Simulation summary

According to rev-vdW-DF2, breakdown of Hf(NH2)Cl3 already adsorbed on Hf/N-terminated HfN(100) into HfCl3* and NH2* (remark: the program warned about an electronic state) has a hafnium-nitrogen distance in the activated complex (bond being broken) of 3.26 angstrom, a transition-state imaginary-mode wavenumber with immobile slab atoms, sign dropped of 126 cm-1, a net atomic Bader charges summed over the adsorbate in the transition state of -1.15 e and a ZPE correction to the forward barrier of -0.02 eV.